Calculated properties

PBE run on ScNi6C2TeS in Pm (remark: doubtful: it includes the strain energy of another functional's geometry) finished: mixing energy relative to ScNi₆C₂Te₂ and ScNi₆C₂S₂ in the Pm structure = 5.358 meV per atom